1. ZrRuCoGe (space group F-43m): SCAN magnetization M 0.3 Bohr magnetons per atom
2. Cr3Pt13 (space group Amm2), at the lattice parameters of Cr3Ir13: r²SCAN magnetization M 0.5 Bohr magnetons per atom
3. Pd3Co2AgIn2 (space group R3m): GGA-PBEsol magnetization M 0.4 Bohr magnetons per atom
4. Ni7Mg (space group Fm-3m), -1% equibiaxial strain in (001): r²SCAN (remark: doubtful) magnetization M 0.5 Bohr magnetons per atom
5. NpOI (space group P4/nmm): r2SCAN+D3(BJ) magnetization M 1.3 Bohr magnetons per atom
6. FeNi12Ag3 (space group P4/mmm): HSE (remark: doubtful: the cells may be in different spin or electronic states, so their differences needn't come from the stated change) magnetization M 0.7 Bohr magnetons per atom
7. Cd2MnO3 (space group P-3m1): r²SCAN magnetization M 0.8 Bohr magnetons per atom
8. Pt3Co3Ni4 (space group P3m1): HSE magnetization M 1.0 Bohr magnetons per atom